Computed values

ZrTiTe3 (P21/m, monoclinic), (010) slab, 7.6 Å film
functional: DFT-LDA
ionization potential (IP): 4.76 eV

W2MoS4Te2, 2D slab
functional: HSEsol
remark: doubtful
ionization potential (IP): 5.11 eV